DFT results

α-cristobalite SiO2(101) with 4.9 single silanols per nm², C atom (in C6H17HfN2Se; bonded to 2 H, N and C; one of 2 alike) of the adsorbed product of the step O-Hf(NEtMe)3* + H2Se → O-Hf(NEtMe)2(SeH)* + HNEtMe (earlier: Hf(NEtMe)4 binds at O-H and loses NEtMe as HNEtMe), coverage 0.61 per nm²; HSE06 ΔSCF on r2SCAN+rVV10 geometries (remark: its lab check passed, but had no case like this; the product may have lower forms); binding energy E_b of the carbon 1s level with respect to the vacuum level of the surface without adsorbates (calibrated to one measured line): 290.58 eV